Computed values

Compound  Symmetry  System  Functional  Remark  Result
Bi2PdO4  I4cm  r2SCAN-optimized geometry  r²SCAN + Boltzmann transport with a constant mean free path  this method missed its lab check; it has a gap, or nearly one, in some functional, so may be no metal  295 K ordinary Hall coeff. (low field, B along a, − for electrons, + for holes) 11.9 ×10⁻¹⁰ m³/C; low-field ordinary Hall coefficient RH at 295 K for B ∥ c -59.1 ×10⁻¹⁰ m³/C; 295 K ordinary Hall coeff. (low field, avg. over directions, − for electrons, + for holes) -11.8 ×10⁻¹⁰ m³/C
LaNiSb  P6_3/mmc  r2SCAN-optimized geometry  r²SCAN + Boltzmann transport with a constant mean free path  this method missed its lab check; the mean Hall coefficient's sign depends on the scattering that is assumed; the bands' parts of the mean Hall coefficient nearly cancel, so unequal scattering could change even its sign; so anisotropic that a polycrystal's value can lie far from the mean  295 K ordinary Hall coeff. (low field, B along a, − for electrons, + for holes) -7.51 ×10⁻¹⁰ m³/C; low-field ordinary Hall coefficient RH at 295 K for B ∥ c -0.093 ×10⁻¹⁰ m³/C; 295 K ordinary Hall coeff. (low field, avg. over directions, − for electrons, + for holes) -5.04 ×10⁻¹⁰ m³/C
CaAu2Si2  I4/mmm  r2SCAN-optimized geometry  LAK + Boltzmann transport with a constant relaxation time  the same calculation in r2SCAN missed its lab check on Hall coefficients for a constant mean free path  295 K ordinary Hall coeff. (low field, B along a, − for electrons, + for holes) -0.363 ×10⁻¹⁰ m³/C; low-field ordinary Hall coefficient RH at 295 K for B ∥ c -0.171 ×10⁻¹⁰ m³/C; 295 K ordinary Hall coeff. (low field, avg. over directions, − for electrons, + for holes) -0.299 ×10⁻¹⁰ m³/C
NiAs-type CuSn  P6_3/mmc  r2SCAN-optimized geometry  r²SCAN with spin–orbit coupling + Boltzmann transport with a constant mean free path  the same calculation in r2SCAN missed its lab check  295 K ordinary Hall coeff. (low field, B along a, − for electrons, + for holes) -0.422 ×10⁻¹⁰ m³/C; low-field ordinary Hall coefficient RH at 295 K for B ∥ c -0.971 ×10⁻¹⁰ m³/C; 295 K ordinary Hall coeff. (low field, avg. over directions, − for electrons, + for holes) -0.605 ×10⁻¹⁰ m³/C
ScNiSi3  Cmmm  at the r2SCAN equilibrium geometry, lattice constants ordered c < a < b  LAK + Boltzmann transport with a constant mean free path  the same calculation in r2SCAN missed its lab check; a component's sign depends on the scattering that is assumed; so anisotropic that a polycrystal's value can lie far from the mean  295 K ordinary Hall coeff. (low field, B along a, − for electrons, + for holes) -1.67 ×10⁻¹⁰ m³/C; weak-field ordinary Hall coefficient at 295 K with the magnetic field along the b axis 4.24 ×10⁻¹⁰ m³/C; low-field ordinary Hall coefficient RH at 295 K for B ∥ c -1.90 ×10⁻¹⁰ m³/C; 295 K ordinary Hall coeff. (low field, avg. over directions, − for electrons, + for holes) 0.225 ×10⁻¹⁰ m³/C
Sc3MgRu2  P4/mmm  r2SCAN-optimized geometry  PBEsol + Boltzmann transport with a constant relaxation time  the same calculation in r2SCAN missed its lab check on Hall coefficients for a constant mean free path  295 K ordinary Hall coeff. (low field, B along a, − for electrons, + for holes) 2.28 ×10⁻¹⁰ m³/C; low-field ordinary Hall coefficient RH at 295 K for B ∥ c 0.333 ×10⁻¹⁰ m³/C; 295 K ordinary Hall coeff. (low field, avg. over directions, − for electrons, + for holes) 1.63 ×10⁻¹⁰ m³/C
LiPd2Sn  Fm-3m  -  r²SCAN + Boltzmann transport with electron-phonon scattering  this method missed its lab check on Hall coefficients for a constant mean free path; the lattice has imaginary phonons at 295 K in one or more functionals; the phonons aren't converged  ordinary Hall coefficient R0 in the weak-field limit at 295 K (negative for electron-like carriers) 0.559 ×10⁻¹⁰ m³/C; 295 K carrier Hall mobility (phonon scattering only) 6.2 cm²/Vs
Li2CuSn  F-43m  -  PBEsol + Boltzmann transport with electron-phonon scattering  the same calculation in r2SCAN missed its lab check on Hall coefficients for a constant mean free path  ordinary Hall coefficient R0 in the weak-field limit at 295 K (negative for electron-like carriers) 1.99 ×10⁻¹⁰ m³/C; 295 K carrier Hall mobility (phonon scattering only) 29 cm²/Vs
La3InC  Pm-3m  r2SCAN-optimized geometry  LAK + Boltzmann transport with a constant mean free path  the same calculation in r2SCAN missed its lab check  ordinary Hall coefficient R0 in the weak-field limit at 295 K (negative for electron-like carriers) 7.51 ×10⁻¹⁰ m³/C
ScOsB2  Pnma  geometry optimized at the r²SCAN level, axis convention b < a < c  r²SCAN + Boltzmann transport with a constant relaxation time  this method missed its lab check on Hall coefficients for a constant mean free path  295 K ordinary Hall coeff. (low field, B along a, − for electrons, + for holes) -18.6 ×10⁻¹⁰ m³/C; weak-field ordinary Hall coefficient at 295 K with the magnetic field along the b axis 0.476 ×10⁻¹⁰ m³/C; low-field ordinary Hall coefficient RH at 295 K for B ∥ c 0.763 ×10⁻¹⁰ m³/C; 295 K ordinary Hall coeff. (low field, avg. over directions, − for electrons, + for holes) -5.78 ×10⁻¹⁰ m³/C
ZrAu4  Pnma  geometry optimized at the r²SCAN level, axis convention b < a < c  r²SCAN with spin–orbit coupling + Boltzmann transport with a constant mean free path  the same calculation in r2SCAN missed its lab check  295 K ordinary Hall coeff. (low field, B along a, − for electrons, + for holes) -2.45 ×10⁻¹⁰ m³/C; weak-field ordinary Hall coefficient at 295 K with the magnetic field along the b axis -2.34 ×10⁻¹⁰ m³/C; low-field ordinary Hall coefficient RH at 295 K for B ∥ c -1.74 ×10⁻¹⁰ m³/C; 295 K ordinary Hall coeff. (low field, avg. over directions, − for electrons, + for holes) -2.17 ×10⁻¹⁰ m³/C
AuTe2I  Pmma  r2SCAN-optimized geometry with lattice parameters b < c < a  HSE06 + Boltzmann transport with a constant relaxation time  the same calculation in r2SCAN missed its lab check on Hall coefficients for a constant mean free path; without dispersion, so weakly bound layers or chains may lie too far apart; its Fermi surface is small, so slight doping could change this greatly; so anisotropic that a polycrystal's value can lie far from the mean  295 K ordinary Hall coeff. (low field, B along a, − for electrons, + for holes) 313 ×10⁻¹⁰ m³/C; weak-field ordinary Hall coefficient at 295 K with the magnetic field along the b axis -1050 ×10⁻¹⁰ m³/C; low-field ordinary Hall coefficient RH at 295 K for B ∥ c -230 ×10⁻¹⁰ m³/C; 295 K ordinary Hall coeff. (low field, avg. over directions, − for electrons, + for holes) -324 ×10⁻¹⁰ m³/C
CuPtAsS2  Cmc21  r2SCAN structure, axes a < c < b  r²SCAN with spin–orbit coupling + Boltzmann transport with a constant relaxation time  the same calculation in r2SCAN missed its lab check on Hall coefficients for a constant mean free path; its Fermi surface is small, so slight doping could change this greatly; it has a gap, or nearly one, in some functional, so may be no metal  295 K ordinary Hall coeff. (low field, B along a, − for electrons, + for holes) -519 ×10⁻¹⁰ m³/C; weak-field ordinary Hall coefficient at 295 K with the magnetic field along the b axis -213 ×10⁻¹⁰ m³/C; low-field ordinary Hall coefficient RH at 295 K for B ∥ c -147 ×10⁻¹⁰ m³/C; 295 K ordinary Hall coeff. (low field, avg. over directions, − for electrons, + for holes) -293 ×10⁻¹⁰ m³/C
LuCd3  Cmcm  at the r2SCAN equilibrium geometry, lattice constants ordered c < a < b  HSE06 + Boltzmann transport with a constant relaxation time  the same calculation in r2SCAN missed its lab check on Hall coefficients for a constant mean free path; the mean Hall coefficient's sign depends on the scattering that is assumed  295 K ordinary Hall coeff. (low field, B along a, − for electrons, + for holes) -1.09 ×10⁻¹⁰ m³/C; weak-field ordinary Hall coefficient at 295 K with the magnetic field along the b axis -0.331 ×10⁻¹⁰ m³/C; low-field ordinary Hall coefficient RH at 295 K for B ∥ c -0.749 ×10⁻¹⁰ m³/C; 295 K ordinary Hall coeff. (low field, avg. over directions, − for electrons, + for holes) -0.722 ×10⁻¹⁰ m³/C
Ti2C  Fd-3m  r2SCAN structure  PBEsol + Boltzmann transport with a constant relaxation time  the same calculation in r2SCAN missed its lab check on Hall coefficients for a constant mean free path  ordinary Hall coefficient R0 in the weak-field limit at 295 K (negative for electron-like carriers) 2.87 ×10⁻¹⁰ m³/C
cubic rhenium(VI) oxide  Pm-3m  r2SCAN-optimized geometry  r²SCAN with spin–orbit coupling + Boltzmann transport with a constant mean free path  the same calculation in r2SCAN missed its lab check  ordinary Hall coefficient R0 in the weak-field limit at 295 K (negative for electron-like carriers) -2.46 ×10⁻¹⁰ m³/C
Tl2PdSe2  Pbam  at the r2SCAN equilibrium geometry, lattice constants ordered c < a < b  r²SCAN + Boltzmann transport with a constant mean free path  this method missed its lab check; without dispersion, so weakly bound layers or chains may lie too far apart; its Fermi surface is small, so slight doping could change this greatly; it has a gap, or nearly one, in some functional, so may be no metal; so anisotropic that a polycrystal's value can lie far from the mean  295 K ordinary Hall coeff. (low field, B along a, − for electrons, + for holes) -273 ×10⁻¹⁰ m³/C; weak-field ordinary Hall coefficient at 295 K with the magnetic field along the b axis -1530 ×10⁻¹⁰ m³/C; low-field ordinary Hall coefficient RH at 295 K for B ∥ c -215 ×10⁻¹⁰ m³/C; 295 K ordinary Hall coeff. (low field, avg. over directions, − for electrons, + for holes) -672 ×10⁻¹⁰ m³/C
SrPtSb  P-6m2  -  r²SCAN + Boltzmann transport with electron-phonon scattering  this method missed its lab check on Hall coefficients for a constant mean free path; without dispersion, so weakly bound layers or chains may lie too far apart; so anisotropic that a polycrystal's value can lie far from the mean  295 K ordinary Hall coeff. (low field, B along a, − for electrons, + for holes) 2.59 ×10⁻¹⁰ m³/C; low-field ordinary Hall coefficient RH at 295 K for B ∥ c 5.70 ×10⁻¹⁰ m³/C; 295 K ordinary Hall coeff. (low field, avg. over directions, − for electrons, + for holes) 3.63 ×10⁻¹⁰ m³/C; phonon-limited Hall mobility at 295 K from direction-averaged transport coefficients 14 cm²/Vs
ScIr3Si7  R-3c  r2SCAN structure  HSE06 + Boltzmann transport with a constant relaxation time  the same calculation in r2SCAN missed its lab check on Hall coefficients for a constant mean free path; its Fermi surface is small, so slight doping could change this greatly; the mean Hall coefficient's sign depends on the scattering that is assumed  295 K ordinary Hall coeff. (low field, B along a, − for electrons, + for holes) 2450 ×10⁻¹⁰ m³/C; low-field ordinary Hall coefficient RH at 295 K for B ∥ c 880 ×10⁻¹⁰ m³/C; 295 K ordinary Hall coeff. (low field, avg. over directions, − for electrons, + for holes) 1930 ×10⁻¹⁰ m³/C
LaNiIn4  Cmcm  after r2SCAN structural relaxation, unit cell with a < c < b  r²SCAN + Boltzmann transport with a constant relaxation time  this method missed its lab check on Hall coefficients for a constant mean free path; a component's sign depends on the scattering that is assumed  295 K ordinary Hall coeff. (low field, B along a, − for electrons, + for holes) 0.799 ×10⁻¹⁰ m³/C; weak-field ordinary Hall coefficient at 295 K with the magnetic field along the b axis 2.29 ×10⁻¹⁰ m³/C; low-field ordinary Hall coefficient RH at 295 K for B ∥ c 2.12 ×10⁻¹⁰ m³/C; 295 K ordinary Hall coeff. (low field, avg. over directions, − for electrons, + for holes) 1.73 ×10⁻¹⁰ m³/C
Lu2Mo2C3  C2/m  r2SCAN-optimized geometry with lattice parameters b < c < a  LAK + Boltzmann transport with a constant mean free path  the same calculation in r2SCAN missed its lab check; the mean Hall coefficient's sign depends on the scattering that is assumed; so anisotropic that a polycrystal's value can lie far from the mean  295 K ordinary Hall coeff. (low field, avg. over directions, − for electrons, + for holes) 1.47 ×10⁻¹⁰ m³/C
ZrVP  Pnma  geometry optimized at the r²SCAN level, axis convention b < a < c  LAK + Boltzmann transport with a constant relaxation time  the same calculation in r2SCAN missed its lab check on Hall coefficients for a constant mean free path; the mean Hall coefficient's sign depends on the scattering that is assumed  295 K ordinary Hall coeff. (low field, B along a, − for electrons, + for holes) 2.87 ×10⁻¹⁰ m³/C; weak-field ordinary Hall coefficient at 295 K with the magnetic field along the b axis -2.62 ×10⁻¹⁰ m³/C; low-field ordinary Hall coefficient RH at 295 K for B ∥ c -5.54 ×10⁻¹⁰ m³/C; 295 K ordinary Hall coeff. (low field, avg. over directions, − for electrons, + for holes) -1.76 ×10⁻¹⁰ m³/C
rock-salt HfC  Fm-3m  r2SCAN structure  PBEsol + Boltzmann transport with a constant relaxation time  the same calculation in r2SCAN missed its lab check on Hall coefficients for a constant mean free path; the mean Hall coefficient's sign depends on the scattering that is assumed  ordinary Hall coefficient R0 in the weak-field limit at 295 K (negative for electron-like carriers) -0.635 ×10⁻¹⁰ m³/C
CaAgBi  P6_3/mmc  r2SCAN-optimized geometry  r²SCAN with spin–orbit coupling + Boltzmann transport with a constant mean free path  the same calculation in r2SCAN missed its lab check; without dispersion, so weakly bound layers or chains may lie too far apart; its Fermi surface is small, so slight doping could change this greatly; the mean Hall coefficient's sign depends on the scattering that is assumed; so anisotropic that a polycrystal's value can lie far from the mean  295 K ordinary Hall coeff. (low field, B along a, − for electrons, + for holes) -154 ×10⁻¹⁰ m³/C; low-field ordinary Hall coefficient RH at 295 K for B ∥ c -74.3 ×10⁻¹⁰ m³/C; 295 K ordinary Hall coeff. (low field, avg. over directions, − for electrons, + for holes) -127 ×10⁻¹⁰ m³/C